| crystal | space group | theory | hyperbolic window width [eV] | ⟨ε_2^inter⟩ (800–2500 nm) |
|---|---|---|---|---|
| tetragonal Cu2PdMg | P4/mmm, No. 123 | r2SCAN | 0.00 | 31 |
| tetragonal RhZr8 | I4/mmm, No. 139 | r2SCAN | 0.00 | 54 |
| tetragonal InCu4Y5 | P4/mmm, No. 123 | r2SCAN | 0.00 | 27 |
| orthorhombic Sc4Se2S | Cmmm, No. 65 | r2SCAN | 0.00 | 31 |
| tetragonal ZnPt4La2Ge3 | P-4m2, No. 115 | r2SCAN | 0.00 | 34 |
| tetragonal Sn3InIr4Ca2 | P-4m2, No. 115 | r2SCAN | 0.00 | 39 |
| tetragonal Sn4AlMg5 | P4/mmm, No. 123 | r2SCAN | 0.21 | 27 |
| monoclinic Ga5Cu2Mg4 | P2/m, No. 10 | r2SCAN | 0.00 | 66 |
| MgRh2 | P63/mmc | r2SCAN | 0.00 | 47 |
| PdIn6Sb2 | P-62m | r2SCAN+rVV10 | 0.00 | 75 |
| monoclinic NbTi2Sc3N6 | C2/m, No. 12 | r2SCAN | 0.06 | 16 |
| monoclinic SnLa6Se5 | C2/m, No. 12 | r2SCAN+rVV10 | 0.00 | 5.1 |
| tetragonal Co5Fe | P4/mmm, No. 123 | r2SCAN | 0.00 | 29 |
| BaRuInGa2 | P4/mmm | r2SCAN | 0.04 | 6.9 |
| monoclinic Cu2IrLa8 | C2/m, No. 12 | r2SCAN | 0.00 | 51 |
| orthorhombic In2PtSr | Cmcm, No. 63 | r2SCAN | 0.00 | 28 |
| hexagonal CaSiB | P-6m2, No. 187 | r2SCAN | 0.09 | 2.7 |
| orthorhombic InMg5Ba6 | Immm, No. 71 | r2SCAN | 0.00 | 24 |
| Ca2Rh3Ge | R-3m | r2SCAN | 0.00 | 37 |
| tetragonal Cu4Mg8Y | I4/mmm, No. 139 | r2SCAN | 0.00 | 46 |
| tetragonal InAu2MgBa | I-4m2, No. 119 | r2SCAN | 0.00 | 35 |
| MoRh | P4/mmm | r2SCAN | 0.00 | 41 |
| monoclinic AgHfSc | C2/m, No. 12 | r2SCAN | 0.00 | 38 |
| tetragonal Ag2ScY | P4/mmm, No. 123 | r2SCAN | 0.00 | 26 |